First-principles data

* rhombohedral Ca3Fe6NiB2 (No. 166): GGA-PBE net magnetic moment μ 1.0 Bohr magnetons per atom